DFT results

When interstitial Fe in 4H-SiC (P63mc) (4H polytype, charge -1, spin 1/2, about C1 symmetry) is calculated with r2SCAN on HSE06 geometries, the sum of C atomic spin populations is 0.16 electrons, the sum of Fe atomic spin populations is 0.85 electrons and the sum of Si atomic spin populations is -0.01 electrons.